First-principles data

Within DFT (r2SCAN), Ni₃CoFe₂Mn₃ (P4mm) is found to have a formation enthalpy of -0.23 eV/atom.